At the r2SCAN level, tetragonal ErFe2B2 [No. 139] shows a permittivity at 633 nm (ε1) of 4.0 and a permittivity at 633 nm (ε2) of 21.
According to r2SCAN, rhombohedral Sr2Mg5Zn12 [No. 166] has a permittivity at 633 nm (ε1) of -20 and a permittivity at 633 nm (ε2) of 20.